Simulation summary

With r²SCAN, we obtain for tin silicide (Sn2Si3) [Imm2, orthorhombic] (on the lattice of Ge2Si3) a mean distance to the nearest neighbour of 2.359 Å and a mean distance from the Sn site to its 4 nearest neighbours of 2.471 Å.

Calculations on Al6PAs4Sb [Pmm2, orthorhombic] (on the lattice of Ga6PAs4Sb) with LDA yield a calculated smallest direct gap of 0.958 eV.

Calculations on Hf2N2Se [P63/mmc] (+0.75% biaxial strain in the (0001) plane) with DSH yield a calculated band gap of 1.64 eV.

Calculations on SrLaAuSTe2 [Cmcm, orthorhombic] with r²SCAN yield a lowest optical phonon at the zone centre (negative if imaginary) of -25.64 cm⁻¹.